formula  case  functional  remark  result
single Cl-for-O substitution in a low-density model of amorphous InGaZnO4 at 4.75 g/cm³  O site with Ga–O = 1.82 Å and In–O = 2.06, 2.11 Å before defect formation, EF = E_CBM, chemical potentials from ½Cl2 and ½O2  HSE06 (relaxed in HSE06)  a learned potential made the glass; not checked against measurements; one site in one model; the ion has left its site, so it's more like an interstitial near a neutral vacancy  formation energy in charge state -1 2.04 eV
Ru(cyclo[C(C(CH3)2)CHCHC(CH3)CHCH])(tmm) adsorbed on Ru(0001)  tmm: trimethylenemethane  r2SCAN+rVV10//rev-vdW-DF2  the same calculation in rev-vdW-DF2 missed its lab check  energy of formation from Ru(s), CH4(g) and H2(g) 11.13 eV